Simulation summary

compound  symmetry  case  method  remark  result
Na4NiTeO6  P-1  V_O[0] (site 3 of 6), vs. pure elements, 48 atoms/cell  SCAN+rVV10  doubtful: it includes the strain energy of another functional's geometry  formation energy 3.48 eV
SnGeSe2  Pmn21  Al_Sn, 25% Al-doped  r2SCAN+rVV10  -  calculated widest gap near the Fermi level 0.435 eV; calculated gap between filled and empty levels 0.435 eV
Rb2CaBr4  C2/m  -  DFT (r2SCAN)  -  formation energy -2.25 eV per atom
Hf2Ir2CoNiAl2  P-4m2  Ga_Al, 25% Ga-doped  optB88-vdW  -  density of states within about 0.4 eV of the Fermi level 0.530 states/eV per atom; spin polarisation near the Fermi level 9.28 %; net spin moment of the cell 2.141 μB; largest spin moment on one atom 0.998 μB